Simulation summary

| compound | system | method | remark | highest filled level relative to the vacuum (on the atom's side) [eV] | lowest empty level relative to the vacuum (on the atom's side) [eV] |
|---|---|---|---|---|---|
| one Cr atom on free-standing pristine monolayer WSe2 in the 1H phase, under 4% biaxial tension | adsorbed state, 81-atom supercell of the sheet | r2SCAN+rVV10 | the spin state depends on the k-mesh | -4.08 | -3.97 |
| Fe adatom on free-standing O-doped 1H-WSe2 monolayer (one upper-face Se replaced by O) | relaxed adsorption geometry, approach from above, periodic sheet of 81 atoms | HSE06+rVV10 on r2SCAN+rVV10 geometries | - | -4.22 | -3.57 |
| single V atom on Se-deficient freestanding monolayer 1T-HfSe2, one Se atom removed from the top surface | relaxed adsorption geometry, approach from above, periodic sheet of 47 atoms | HSE06+rVV10 on r2SCAN+rVV10 geometries | - | -4.83 | -4.58 |
| one Nb atom on free-standing monolayer 1H-WSe2 with a vacancy of one W and three of its Se neighbours (cut from the upper face) | where it lands from above, in a periodic sheet of 77 atoms | HSE06+rVV10 on r2SCAN+rVV10 geometries | - | -5.61 | -5.28 |
| Ca/1H-MoSe2 free-standing monolayer with one Se2 double vacancy, both Se atoms of a column removed (one Ca atom) | adsorbed state, 79-atom supercell of the sheet | HSE06+rVV10 on r2SCAN+rVV10 geometries | - | -4.76 | -3.56 |
| Sr/GaSe monolayer with one upper-face Se monovacancy (one Sr atom, no substrate) | relaxed adsorption geometry, approach from above, periodic sheet of 63 atoms | HSE06+rVV10 on r2SCAN+rVV10 geometries | - | -4.56 | -2.87 |
| one Ta atom on free-standing pristine monolayer MoS2 in the 1H phase, under 4% biaxial tension | adsorbed state, 81-atom supercell of the sheet | HSE06+rVV10 on r2SCAN+rVV10 geometries | - | -5.32 | -4.75 |
| one Pb atom on free-standing monolayer 1T-PtSe2 with one Pt vacancy | where it lands from above, in a periodic sheet of 47 atoms | HSE06+rVV10 on r2SCAN+rVV10 geometries | - | -5.36 | -4.19 |
| one Re atom on a free-standing octahedral (1T) ZrS2 monolayer missing one S atom from the upper face and a nearest S atom from the lower face | adsorbed state, 46-atom supercell of the sheet | r2SCAN+rVV10 | - | -5.34 | -4.93 |
| single Hf atom on Te-deficient freestanding monolayer 1H-MoTe2, one Te atom removed from the top surface | relaxed adsorption geometry, approach from above, periodic sheet of 62 atoms | HSE06+rVV10 on r2SCAN+rVV10 geometries | - | -5.03 | -3.62 |
| single Pb atom on freestanding pristine monolayer MoSe2 in the 1H phase | adsorbed state, 81-atom supercell of the sheet | r2SCAN+rVV10 | - | -4.47 | -3.87 |
| one Sr atom on suspended single-layer 1H-WS2 with a vacancy cluster of one W plus three nearest-neighbour S atoms, cut from the top face | relaxed adsorption geometry, approach from above, periodic sheet of 77 atoms | HSE06+rVV10 on r2SCAN+rVV10 geometries | - | -4.68 | -3.81 |